{"formula": "tetragonal ScLuSi", "sg": "I4/mmm", "case": "under biaxial strain of -1% in the (001) plane", "xc": "CHGNet 0.3.0 (machine-learned potential)", "volume [Å³ per atom]": 22}
{"formula": "monoclinic ZnCdCs4Ge2", "sg": "C2/m", "case": "under biaxial strain of +1.5% in the (001) plane", "xc": "PET-OMAD-S (machine-learned potential)", "volume [Å³ per atom]": 39}
{"formula": "monoclinic CrVP8", "sg": "C2", "xc": "GGA-PBEsol", "volume [Å³ per atom]": 15}
{"formula": "hexagonal Cr6TaGe6", "sg": "P6/mmm", "xc": "PET-OMat-S (machine-learned potential)", "volume [Å³ per atom]": 14}